Simulation summary

| Crystal | Space group | System | Method | g(EF), electronic density of states per atom at the Fermi level [states/(eV atom)] |
|---|---|---|---|---|
| NiSi | Pnma | randomly distributed Co_Ni substitutional defects, 24% of Ni sites, equivalent to 12.0 per 100 total lattice sites | PBEsol | 0.28 |
| W | Im-3m | randomly placed Sb atoms on W sites, 3.0 per 100 lattice sites | PBEsol | 0.44 |